{"compound": "transition state of the gas-phase silylation Rh(EtCp)(cod) + SiH4 → Rh(SiH3)(cod) + EtCpH", "system": "singlet path, step 2 of 2; EtCpH: 1-ethylcyclopentadiene, cod: 1,5-cyclooctadiene", "method": "ωB97X-D3(BJ)", "Rh-C distance (bond that the reaction breaks) [Å]": 2.26, "Rh-C Mayer bond order (bond that the reaction breaks)": 0.96, "H-Si distance (bond that the reaction breaks) [Å]": 2.57, "H-Si Mayer bond order (bond that the reaction breaks)": 0.04, "Rh-Si distance (bond that the reaction forms) [Å]": 2.27, "Rh-Si Mayer bond order (bond that the reaction forms)": 0.99}
{"compound": "gas-phase protolysis Rh(EtCp)(cod) + HCl → Rh(cod)Cl + EtCpH", "system": "EtCpH: 1-ethylcyclopentadiene, cod: 1,5-cyclooctadiene", "method": "ωB97X-D3(BJ)", "Rh-C distance (reacting bond in the first reactant) [Å]": 2.21, "Rh-C Mayer bond order (reacting bond in the first reactant)": 1.80, "Hirshfeld charge on the Rh in the first reactant [e]": 0.35, "H-Cl distance (reacting bond in the second reactant) [Å]": 1.28, "H-Cl Mayer bond order (reacting bond in the second reactant)": 0.99}